Calculated properties

Formula, Symmetry, Case, Functional, Remark, Result
monoclinic HfO2, P21/c, "C on O's site next to S on O's site, charge -1, spin 1/2, on the O site with 4 Hf at a mean 2.20 Å and the O site with 3 Hf at a mean 2.08 Å, about C1 symmetry, nucleus: S with 4 Hf at 2.37 to 3.02 Å, 1 C at 2.39 Å and 1 O at 2.70 Å, part of the defect, 2.39 Å from the atom with the most spin", hybrid DFT (HSE06), this charge is never the stable one; the isotropic part lacks core polarization, isotropic ³³S hyperfine coupling a 56.3 MHz; axial ³³S hyperfine coupling b (A∥ = a + 2b) 19.7 MHz
4H-SiC, -, "hafnium dopant on a carbon site, 4H, neutral Hf_C(h), relaxed off-center, Hf_i–V_C-like", HSE06 (partly with r2SCAN force constants) + T-matrix, "not checked against measurements; from a small supercell, whose images affect the defect strongly", "lowest resonant phonon-scattering frequency (sharp or broad, from the scattering phase shifts) 3.2 THz"
amorphous In-Ga oxide (In:Ga = 3:1), -, "In atom (bonded to 5 O at 2.05 to 2.22 Å), defect-free, quenched sample 8", DFT (r2SCAN), "such values missed their lab check, which had only other elements; a learned potential made the glass", quadrupole coupling C_Q of ¹¹⁵In -201 MHz; field-gradient asymmetry η 0.57
"GaEt3 adsorbed on Ge(100)-(2×1), with one OH and one H on each dimer, and every OH on the same side of the row", -, "coverage 0.78 per nm², reacted: split into GaC4H11O (with OH from the surface, on O) and C2H5 (on Ge), 1 Ga-C bond opened", r2SCAN+rVV10, not checked against measurements; other products may be lower, reactive adsorption energy from the gas (negative if exothermic) -1.92 eV